Q: What does LAK on r2SCAN geometries give for an H atom (neighbours Zn at 1.66 Å (which has 3 O), Zn at 1.69 Å (3 O); nearest O at 2.61 and 2.67 Å) at an O vacancy holding two H (charge +2; as one H on metal and a hydroxyl; the missing O was bonded to 4 Zn; nearest metals Zn at 1.9 Å, Zn at 2.0 Å, Zn at 2.2 Å, Zn at 2.4 Å and Zn at 2.7 Å) in amorphous In-Zn oxide (In:Zn = 1:5) (remark: such values missed their lab check, which had only other elements; a learned potential made the glass)?
A: The ²H NMR quadrupolar coupling parameter C_Q is 0.058 MHz and the EFG asymmetry parameter η is 0.56.

Task: estimate the LAK on r2SCAN geometries result for an H atom (neighbours Ga at 1.67 Å (which has 3 O), Ga at 1.75 Å (3 O); nearest O at 2.66 and 2.69 Å) at an O vacancy holding one H (charge +1; as H on metal; the missing O was bonded to 3 Ga; nearest metals Ga at 1.9 Å, Ga at 2.2 Å, Ga at 2.5 Å, Ga at 3.4 Å and Ga at 3.4 Å) in a-In-Ga-O (cation ratio In:Ga = 1:5) (remark: such values missed their lab check, which had only other elements; a learned potential made the glass; includes a lasting rearrangement of the glass).
Answer: ²H NMR quadrupolar coupling parameter C_Q 0.086 MHz and EFG asymmetry parameter η 0.19

Q: What does r2SCAN give for an H atom (neighbours Zn at 1.66 Å (which has 3 O), Zn at 1.71 Å (3 O); nearest O at 2.60 and 2.64 Å) at an O vacancy holding one H (charge -1; as H on metal; the missing O was bonded to 1 In, 1 Ga and 2 Zn; nearest metals Ga at 1.5 Å, Zn at 1.9 Å, In at 2.0 Å, Zn at 2.7 Å and Zn at 2.8 Å) in amorphous In-Ga-Zn oxide (In:Ga:Zn = 5:1:6) (remark: such values missed their lab check, which had only other elements; a learned potential made the glass; it may ionize in a larger cell; metals trap two of the electrons, and in HSE06 such forms are almost never as stable as charge +1)?
A: The ²H NMR quadrupolar coupling parameter C_Q is 0.066 MHz and the EFG asymmetry parameter η is 0.39.

Q: What does r2SCAN give for an H atom (neighbours Ga at 1.65 Å (which has 3 O), Ga at 1.75 Å (4 O); nearest O at 2.49 and 2.52 Å; H at 2.28 Å) at an O vacancy holding two H (charge 0; as two H on metals; the missing O was bonded to 3 Ga; nearest metals Ga at 1.6 Å, Ga at 2.1 Å, Ga at 2.4 Å, In at 3.3 Å and Ga at 3.4 Å) in a-In-Ga-O (cation ratio In:Ga = 1:1) (remark: such values missed their lab check, which had only other elements; a learned potential made the glass; includes a lasting rearrangement of the glass)?
A: The ²H NMR quadrupolar coupling parameter C_Q is 0.098 MHz and the EFG asymmetry parameter η is 0.05.